Calculated properties

* Cs2AuBi (Cmcm), neutral Cs interstitial, 32-atom cell, from the pure elements: r2SCAN+D3(BJ)-ATM (remark: doubtful) energy of formation 1.10 eV
* CuAu14Ge (Amm2), neutral missing gold atom (V_Au) (site 4 of 7), relative to the pure elements, supercell of 32 atoms: DFT (PBEsol) energy of formation 0.41 eV
* AgLaCaSe3 (P21/m), neutral missing selenium atom (V_Se) (next to 1 Ag), relative to the pure elements, supercell of 24 atoms: r2SCAN+D4 (remark: doubtful: it includes the strain energy of another functional's geometry) energy of formation 3.62 eV
* RhRu2Ta (P4/mmm), neutral tantalum on the rhodium site (Ta_Rh), relative to the pure elements, supercell of 32 atoms: PET-OMat-S (machine-learned potential) energy of formation 0.78 eV
* Cd2Li2PSb (R3m), neutral missing lithium atom (V_Li) (4-fold site), relative to the pure elements, supercell of 24 atoms: DFT (PBEsol) energy of formation 1.35 eV
* CoRuVSi3 (R3m), neutral missing cobalt atom (Va_Co), relative to the pure elements, supercell of 24 atoms: HSE06 hybrid DFT (remark: doubtful: it includes the strain energy of another functional's geometry) energy of formation 2.46 eV
* Ni9Mn2Sb (P4/mmm), neutral antimony on the manganese site (Sb_Mn), relative to the pure elements, supercell of 48 atoms: SevenNet-l3i5 (machine-learned potential) energy of formation -0.19 eV
* CaInClBr2 (Cmcm), neutral Cl vacancy, 30-atom cell, from the pure elements: HSE06 hybrid DFT (remark: doubtful: it includes the strain energy of another functional's geometry) energy of formation 3.86 eV
* Nb3TaTi4C8 (C2/m), neutral missing titanium atom (V_Ti) (site 1 of 2), relative to the pure elements, supercell of 48 atoms: MACE-MPA-0 (machine-learned potential) energy of formation 6.45 eV
* AlCu3 (P63/mmc), neutral hydrogen interstitial defect (H_i), Al-rich limit, 24-atom supercell: DFT (PBEsol) energy of formation 0.37 eV
* Zn4HgMgTe6 (Cm), neutral mercury self-interstitial (Hg_i), relative to the pure elements, supercell of 36 atoms: DFT (PBEsol) energy of formation 1.04 eV
* Ni3Mg (P-4m2), neutral missing nickel atom (V_Ni) (16-fold site), Mg-rich limit, 24-atom supercell: r2SCAN+rVV10 energy of formation 1.05 eV
* GaNiFeNb (F-43m), neutral missing iron atom (V_Fe), relative to the pure elements, supercell of 32 atoms: DFT (PBEsol) (remark: doubtful) energy of formation 0.40 eV
* Zn3Cd5Se6Te2 (R3m), neutral cadmium on the tellurium site (Cd_Te) (next to 4 Cd), relative to the pure elements, supercell of 48 atoms: r2SCAN+SOC (remark: doubtful: it includes the strain energy of another functional's geometry) energy of formation 2.42 eV
* Cu2RuSc8 (P-1), neutral scandium self-interstitial (Sc_i), relative to the pure elements, supercell of 33 atoms: BEEF-vdW (remark: doubtful: it includes the strain energy of another functional's geometry) energy of formation 2.56 eV
* ordered Cs0.5Na0.5C (Pbcm), neutral missing carbon atom (V_C) (5-fold site), relative to the pure elements, supercell of 32 atoms: HSE06 hybrid DFT (remark: doubtful: it includes the strain energy of another functional's geometry) energy of formation 3.47 eV
* K2CsBr3 (Immm), neutral cesium on the potassium site (Cs_K), relative to the pure elements, supercell of 30 atoms: SOGGA11 (remark: doubtful: it includes the strain energy of another functional's geometry) energy of formation 0.60 eV
* TiHf2Se4Te2, neutral missing selenium atom (V_Se) (site 2 of 4) in a sheet, relative to the pure elements, supercell of 27 atoms: r2SCAN meta-GGA energy of formation 3.10 eV
* GaZn2Ir4Mg (P4/mmm), neutral missing zinc atom (V_Zn) (site 2 of 2), relative to the pure elements, supercell of 32 atoms: HSE06 hybrid DFT (remark: doubtful: it includes the strain energy of another functional's geometry) energy of formation 3.90 eV
* Mg4Rh2AuCu (R-3m), neutral Rh-on-Cu antisite, 32-atom cell, from the pure elements: r2SCAN+SOC (remark: doubtful: it includes the strain energy of another functional's geometry) energy of formation -1.19 eV
* Cu3Si2 (R-3m), neutral Si vacancy, 35-atom cell, Si-rich: PET-MAD-S 1.6 (machine-learned potential) energy of formation -0.30 eV
* NbZrCGe (P-3m1), neutral niobium on the germanium site (Nb_Ge), relative to the pure elements, supercell of 32 atoms: r2SCAN-L (remark: doubtful: it includes the strain energy of another functional's geometry) energy of formation 2.61 eV
* FeTa (Pm-3m), neutral missing tantalum atom (V_Ta), Ta-rich limit, 32-atom supercell: SOGGA (remark: doubtful: it includes the strain energy of another functional's geometry) energy of formation 3.36 eV
* MgCdSSe (P3m1), neutral Cd vacancy (site 1 of 3), 48-atom cell, from the pure elements: r2SCAN meta-GGA (remark: doubtful) energy of formation 3.99 eV